DFT results

Q: What does rev-vdW-DF2 give for solid Fe(C10H16N)2 (C10H16N has SMILES CC(C)(C)NCc1ccc[cH-]1) (molecular solid, space group P21, 2 formula units in the primitive cell)?
A: The ρ$_{calc}$ is 1.290 g cm⁻³ and the lattice parameter (unique axis) is 7.421 Å.

Q: What does DFT-PBEsol give for randomly distributed substitutional F on Ru sites in Ru in P6$_{3}$/mmc, no. 194 (3.1 defects per 100 lattice sites) (remark: many defects may have changed form on relaxing)?
A: The ρ$_{calc}$ is 12.4 g cm⁻³ and the ΔV/V$_{0}$ vs. the defect-free crystal with equal site count (uncertainty ≥ 0.5 percentage points) is -0.1 %.